C-type Y2O3, Ca-F pair (Ca_Y–F_O), charge +1, spin 1/2, on the Y site with 6 O at a mean 2.28 Å, about C1 symmetry, nucleus: Y with 6 O at 2.22 to 2.31 Å, 2.31 Å from the atom with the most spin by r2SCAN on HSE06 geometries (remark: the isotropic part lacks core polarization) → isotropic ⁸⁹Y hyperfine coupling a 7.12 MHz, axial ⁸⁹Y hyperfine coupling b (A∥ = a + 2b) -0.34 MHz